DFT results

AlAu3Y4 (space group #25), neutral Au-on-Y antisite (next to 4 Al and 3 Au), 32-atom supercell, referenced to the pure elements by hybrid DFT (HSE06) (remark: doubtful: it includes the strain energy of another functional's geometry) -> ΔEf 0.74 eV
MgCa3O8 (space group #148) by HSE06+BSE -> ground-state direct-exciton binding energy 2.504 eV, excitation energy of the lowest-lying bright excitonic state 4.838 eV, n_BSE(589 nm) 1.804